Zr8Mn [I4/mmm] was studied in DFT-r2SCAN, where its Bader volume averaged over Zr sites equals 22.3 Å³ and its Bader volume averaged over Mn sites equals 23.2 Å³.
Within DFT-r2SCAN, Cu3PtY2 [Pmm2] is found to have a shear modulus G of 20.6 GPa, an E of 57.7 GPa, a transverse contraction ratio of 0.40, a mass per unit volume of 8.32 g/cm3, a bulk modulus (K) of 94.3 GPa and a universal anisotropy index A^U of 1.2.
Cs6Fe3Br14 [P1] was studied in r²SCAN+U+rVV10, where its electron band mass equals 13.00 m_0.
Mg2TaNi3Sb3 [Cc] was studied in DFT-r2SCAN, where its bandgap pressure coefficient αP equals 6.5 meV/GPa, its calculated band gap volume deformation potential equals -0.72 eV, its calculated aV (lowest direct gap) equals 0.14 eV and its bulk modulus (K) equals 112 GPa.
Within DFT-r2SCAN, Hg2RbCs2F7 [I4/mmm] is found to have a hole effective mass mh* in the (001) plane of 1.1 m_0.
Within DFT-r2SCAN, Cu2Hf2Mg [P4/mbm] is found to have a reflectance at 450 nm of 54 %, a reflectance at 550 nm of 55 %, a reflectance at 633 nm of 59 % and a reflectance at 650 nm of 60 %.
Within DFT-r2SCAN, Tl3Nd5 [I4/mcm] (remark: 4f levels left out) is found to have a calculated Eg^SOC of 0.00 eV.
CrIn3Na3O8 [R-3m] was studied in r²SCAN+U, where its calculated E_gap equals 1.00 eV.